{"compound": "one Hf atom on free-standing monolayer 1H-WSe2 with O in place of one Se of the upper face", "method": "rev-vdW-DF2 on r2SCAN+rVV10 geometries", "remark": "the same calculation in r2SCAN+rVV10 missed its lab check; the top is a crossing of two electronic states; the highest hop lies on one face, not in the crossing", "saddle-point energy for passing through, measured from the free-atom limit [eV]": -1.40, "energy relative to an adatom on the pristine sheet at the transition state for passing through [eV]": 0.24}
{"compound": "one Nb atom on free-standing monolayer 1T-PtSe2 with two Se vacancies, one in each face and as close as they can be", "method": "RPBE on r2SCAN+rVV10 geometries", "remark": "the same calculation in r2SCAN+rVV10 missed its lab check; may not be converged", "saddle-point energy for passing through, measured from the free-atom limit [eV]": -5.06}
{"compound": "one Se atom on free-standing graphene with a divacancy rebuilt as three pentagons and three heptagons", "method": "r2SCAN+rVV10", "remark": "r2SCAN+rVV10 missed the one such barrier measured; bonds of the sheet break open", "E(TS) − E(sheet) − E(free atom) for passage through the sheet [eV]": 3.28}
{"compound": "one Ca atom on free-standing pristine monolayer 1T-ZrS2", "method": "rev-vdW-DF2 on r2SCAN+rVV10 geometries", "remark": "the same calculation in r2SCAN+rVV10 missed its lab check; may not be converged", "saddle-point energy for passing through, measured from the free-atom limit [eV]": 0.51}